| Crystal | Symmetry | Method | Enthalpy of formation [eV/atom] |
|---|---|---|---|
| tetragonal CaCuGaAl2 | No. 107 | WC | -0.40 |
| cubic MgLa2Ag | No. 225 | PET-OMat-S (machine-learned potential) | -0.15 |
| tetragonal Sc2AuAl | No. 123 | vdW-DF2 | -0.63 |
| InGa2Al2P5 | R3m | r2SCAN | -0.56 |